Simulation summary

HSE06-D3(BJ)//r2SCAN+rVV10 predicts that the reaction Zn(C2H5)2(g) → ZnC2H5* + C2H5* (dissociative adsorption; ZnC2H5 goes to the Al adatom and C2H5 to the Al rest atom) at an adatom and the nearest rest atom (bare Al and bare Al) on clean 2×2-reconstructed AlN(0001) with aluminum adatoms (simulation cell of area 1.00 nm²) (remark: not checked against measurements) has an adsorption energy before reaction (negative if bound) of -1.15 eV and a reaction energy (from the separated reactants to the product) of -2.43 eV. LAK on r2SCAN geometries gives a Ga atom (bonded to 5 O; 4.00 Å from the defect) at interstitial H (charge -1; as a hydroxyl; nearest metals Ga at 2.4 Å, Zn at 2.7 Å, Ga at 2.7 Å, Ga at 3.0 Å and Zn at 3.1 Å) in amorphous gallium-zinc oxide (2:1 Ga:Zn) (remark: such values missed their lab check; a learned potential made the glass; metals trap two of the electrons) a quadrupole coupling C_Q of ⁷¹Ga of 29.1 MHz. optB88-vdW//rev-vdW-DF2 gives N$_{2}$O* → NO* + N* on Mo(110) precovered with 4.5 N(CH$_{3}$)$_{2}$/nm² (A = 1.12 nm²) (remark: the same calculation in rev-vdW-DF2 missed its lab check on clean surfaces' barriers; the layer rearranges into a higher form than its reference, and a lower one may exist; any barrier to entering the layer is left out; no saddle, as the path falls straight to the products) an energy of the proposed path's top relative to the gas-phase reactant of -2.10 eV. r2SCAN ΔSCF on r2SCAN+rVV10 geometries gives a C atom (bonded to 3 H and N; one of 4 alike) of intact adsorbed SiMe2(NMe2)2 on pristine Pt(111) (surface concentration Γ = 0.94 nm⁻²) (remark: its lab check passed, but had no case like this) a core-level C 1s binding energy (from the Fermi level, calibrated to one measured line) of 285.39 eV. TASK on r2SCAN geometries predicts that c-Ge (Fd-3m) containing 1.4×10²¹ V atoms per cm³ on lattice sites (3.12 at.%) (non-SOC calculation, ordered array of neutral impurities, host at its undoped r2SCAN lattice constants, conduction band edge defined at L) (remark: not checked against measurements) has an energy of the conduction valley at Γ relative to the band edge (undoped host) of -0.077 eV, a change on doping in the energy of the conduction valley at Γ relative to the band edge of 0.126 eV, an energy of the conduction valley at 0.81 of the way from Γ to X relative to the band edge (undoped host) of 0.439 eV and a change on doping in the energy of the conduction valley at 0.81 of the way from Γ to X relative to the band edge of 0.004 eV. PBE0-D3(BJ)//ωB97X-D3(BJ) predicts that gaseous Cu(acac)(NCMe) (name: (acetonitrile)(acetylacetonato)copper) (remark: not checked against measurements; the ion may have a lower form) has an adiabatic electron affinity (the anion is rearranged) of 0.14 eV. PBEsol ΔSCF on r2SCAN+rVV10 geometries predicts that a surface Zr atom (bonded to 6 O, and to N of the adsorbate; 1.4 Å below the adsorbate-free surface's top heavy atom; one of 2 alike) beside intact adsorbed Zr(NEtMe)4 on hydroxylated monoclinic ZrO2(-111), with 4.5 bridging OH per nm² (coverage 0.75 per nm²) (remark: its lab check passed, but had no case like this; its calibration, in a metal, may not carry over; a bond of the surface opens; less sure for a transition metal in a compound) has a core-level Zr 3d5/2 binding energy (from the vacuum level of the adsorbate-free surface, calibrated to one measured line) of 185.69 eV. HSE06 gives V_O–2H complex near the interface of a-HfO$_{2}$ on a-SiO$_{2}$ (2.0 Å into the a-HfO$_{2}$ from interface 1) (remark: one site in one model; a nearby site is lower; a lower state of another sort isn't counted; not checked against measurements) a binding energy (positive if bound) relative to 2 free H atoms (charge +1 before and after) of 4.09 eV. HSE06 predicts that B in an interstitial position in B3 AlSb (remark: a charge may not be stable; a lower state may be missing; spin-orbit coupling matters here, and is left out; this method missed its lab check) has a transition level above valence band (-1/-2) of 1.57 eV and a transition level below conduction band (-1/-2) of 0.19 eV. r2SCAN predicts that Ga on Ir's site in IrSi (space group Pnma) (rich limits set by the pure elements or spontaneous vacancies, ignoring other compounds) (remark: not checked against measurements) has a solution energy (Ir-rich, Ga from bulk Ga) of 1.18 eV and a solution energy (Si-rich, Ga from bulk Ga) of -0.28 eV. HSE06 on r2SCAN geometries gives an O atom (bonded to 3 In and 1 Zn; 3.21 Å from the defect) at interstitial H (charge -1; as a hydroxyl; nearest metals In at 2.3 Å, Zn at 2.4 Å, In at 2.5 Å, In at 2.7 Å and In at 2.9 Å) in a-In–Ga–Zn–O with cation ratio In:Ga:Zn = 10:1:1 (remark: such values missed their lab check; a learned potential made the glass; it may ionize in a larger cell; metals trap two of the electrons, and in HSE06 such forms are almost never as stable as charge +1; includes a lasting rearrangement of the glass; the sign means little, as η is near 1) a quadrupole coupling C_Q of ¹⁷O of 3.13 MHz. HSE06 on HSE06+D3(BJ) geometries gives an O atom (bonded to 3 Hf at 2.09 to 2.18 Å; 1.1 Å from the defect's centre; 1.9 Å into the amorphous HfO2 from the interface) at an O vacancy (charge +2; 1.1 Å into the amorphous HfO2 from the interface) in a stack of amorphous HfO$_{2}$ film on a monolayer of WS$_{2}$ (remark: one small model of the interface; atoms move off their sites; the defect has rebonded away from its first site) an intrinsic-atomic-orbital (IAO) charge of O (ground state) of -0.80 e.